DFT results

formula & case & functional & remark & result \\
\hline
bare TiN(100) vs. a-SiO$_2$, σ(OH) = 4.1 nm⁻² & initial uptake of RuO4 after the inhibitor ethanethiol (100 Pa; a layer with a one-molecule gap in each cell wherever it stays), precursor partial pressure 10 Pa & transition-state theory on r2SCAN+rVV10 (no better than guessing on published processes) & this method missed its lab check on sticking probabilities; first steps on ideal surfaces, not a film's selectivity; one patch of a glass that a learned potential made; the limits are for a further step that takes 1 s or no time; the slab has a lower form; this approach missed its lab check on selectivity; uptake on TiN(100) is rough & lower limit of log10 of the uptake rate on TiN(100) over that on SiO2 (150 °C) 11.3; lower limit of log10 of the uptake rate on TiN(100) over that on SiO2 (250 °C) 10.0; lower limit of log10 of the uptake rate on TiN(100) over that on SiO2 (350 °C) 9.1; upper limit of log10 of the uptake rate on TiN(100) over that on SiO2 (150 °C) 23.4; upper limit of log10 of the uptake rate on TiN(100) over that on SiO2 (250 °C) 22.0; upper limit of log10 of the uptake rate on TiN(100) over that on SiO2 (350 °C) 21.1 \\
Ru(tmm)(CO)3 adsorbed on Ru(10-15) & tmm: trimethylenemethane & r2SCAN+rVV10//rev-vdW-DF2 & the same calculation in rev-vdW-DF2 missed its lab check & adsorption energy (negative if bound) -5.42 eV; formation energy (against Ru(s), CH4(g), H2O(g) and H2(g)) 6.12 eV \\